Calculated properties

compound & case & method & remark & result \\
\hline
bare GaN(10-10) & surface Ga atom (bonded to 3 N, and to C of the adsorbate; 0.1 Å above the adsorbate-free surface's top heavy atom) beside intact adsorbed AlMe3, coverage 1.01 per nm² & PBEsol ΔSCF on r2SCAN+rVV10 geometries & its lab check passed, but had no case like this; partly dissociated, with a bond stretched by over 18%; at best metastable, as a reacted form is lower & binding energy offset of the gallium 2p3/2 photoemission peak from the substrate's own peak -0.22 eV \\
amorphous InGaZnO$_{4}$ with a surface OH density of 6.9 nm⁻² & surface Ga atom (bonded to 4 O, and to O of the adsorbate; 1.0 Å below the adsorbate-free surface's top heavy atom) beside the adsorbed product of the step O-Ti(OiPr)3* + H2O → O-Ti(OH)(OiPr)2* + iPrOH (earlier: Ti(OiPr)4 binds at O-H and loses OiPr as iPrOH), adsorbate coverage of 0.86 per nm² & PBEsol ΔSCF on r2SCAN+rVV10 geometries & its lab check passed, but had no case like this; one small patch, and a learned potential made the glass; the surface is metastable, as it has a lower form; the product may have lower forms & binding energy offset of the gallium 2p3/2 photoemission peak from the substrate's own peak 0.30 eV \\
hydroxylated α-cristobalite SiO$_{2}$(101) (single silanols, 4.9 OH/nm²) & Ga atom (in C4H11GaN2; bonded to 2 N, and to 2 O of the surface) of the adsorbed product of the step O-Ga(NMe2)2* + H → O-Ga(NMe2)(NMeCH2)* + H2 (earlier: Ga(NMe2)3 monomer binds at O-H and loses NMe2 as HNMe2), adsorbate coverage of 0.61 per nm² & PBEsol ΔSCF on r2SCAN+rVV10 geometries & not checked against measurements; the product may have lower forms & core-level Ga 2p3/2 binding-energy shift (relative to Ga bonded to 3 N in gaseous Ga(NMe2)3) 0.99 eV \\
clean TiN(100) & Ga atom (in C2H6Ga; bonded to 2 C, and to N and Ti of the surface) of the adsorbed product of the step GaMe3 → GaMe2* + Me*, adsorbate coverage of 0.86 per nm² & r2SCAN ΔSCF on r2SCAN+rVV10 geometries & not checked against measurements; the program warned about the relaxation's electronic state; the product may have lower forms & work-function-corrected Ga 2p3/2 core-level shift relative to Ga bonded to 3 C in gaseous GaMe3 (adsorbate-free surface Φ added) -4.18 eV; initial-state part of the Ga 2p3/2 shift (relative to Ga bonded to 3 C in gaseous GaMe3, after adding the adsorbate-free surface's work function) -1.13 eV; final-state (screening) part of the Ga 2p3/2 shift (relative to Ga bonded to 3 C in gaseous GaMe3, after adding the adsorbate-free surface's work function) -3.05 eV \\
hydroxylated β-Ga$_{2}$O$_{3}$(010) surface with 5.8 terminal and 5.8 bridging OH groups per nm² & surface Ga atom (bonded to 4 O, and to 2 O of the adsorbate; 1.9 Å below the adsorbate-free surface's top heavy atom) beside the adsorbed product of the step OH* + HCOOH → O2CH* + H2O, adsorbate coverage of 0.73 per nm² & r2SCAN ΔSCF on r2SCAN+rVV10 geometries & its lab check passed, but had no case like this; the product may have lower forms & binding energy offset of the gallium 2p3/2 photoemission peak from the substrate's own peak 0.18 eV; initial-state part of BE(Ga 2p3/2) − BE(substrate Ga 2p3/2) -0.04 eV; final-state (screening) contribution to the Ga 2p3/2 binding energy shift from the substrate line 0.22 eV \\
clean GaAs(110) & surface Ga atom (bonded to 3 As, and to O of the adsorbate; 0.4 Å below the adsorbate-free surface's top heavy atom) beside intact adsorbed RuO4, adsorbate coverage of 0.74 per nm² & r2SCAN ΔSCF on r2SCAN+rVV10 geometries & its lab check passed, but had no case like this; partly dissociated, with a bond stretched by over 18%; a bond of the surface opens & binding energy offset of the gallium 2p3/2 photoemission peak from the substrate's own peak -0.40 eV; initial-state part of BE(Ga 2p3/2) − BE(substrate Ga 2p3/2) -0.66 eV; final-state (screening) contribution to the Ga 2p3/2 binding energy shift from the substrate line 0.26 eV \\
clean In$_{0.5}$Ga$_{0.5}$As(110) & surface Ga atom (bonded to 3 As, and to N of the adsorbate; 0.6 Å below the adsorbate-free surface's top heavy atom) beside intact adsorbed N2H4, adsorbate coverage of 0.69 per nm² & PBEsol ΔSCF on r2SCAN+rVV10 geometries & its lab check passed, but had no case like this; the alloy is an ordered stand-in & binding energy offset of the gallium 2p3/2 photoemission peak from the substrate's own peak -0.03 eV \\
fluorinated wurtzite ZnO(10$\bar{1}$0) (F coverage 11.9 nm⁻²) & Ga atom (in C2H6Ga; bonded to 2 C, and to F and O of the surface) of reacted GaMe3 (split into C2H6Ga (on F and O) and CH3 (on Zn)), adsorbate coverage of 0.75 per nm² & r2SCAN ΔSCF on r2SCAN+rVV10 geometries & not checked against measurements; the surface is metastable, as it has a lower form; other products may be lower & ΔBE(Ga 2p3/2) relative to Ga bonded to 3 C in GaMe3(g) 0.40 eV; initial-state term of the Ga 2p3/2 BE shift, ref. Ga bonded to 3 C in gaseous GaMe3 1.33 eV; final-state part of the Ga 2p3/2 CLS vs. Ga bonded to 3 C in gas-phase trimethylgallium -0.93 eV \\